First-principles data

Cu$_{11}$Ir in P$\bar{6}$2m, +3% biaxial strain in the (11-20) plane
functional: DFT (PBEsol)
density of states within about 0.4 eV of the Fermi level: 0.442 states/eV per atom
energy relative to the unstrained cell: 14.38 meV/atom
mean in-plane stress, positive in tension: 6.833 GPa

Fe$_{3}$OsTa$_{4}$ in P4/mmm
functional: DFT (PBEsol)
energy of formation: -0.21 eV/atom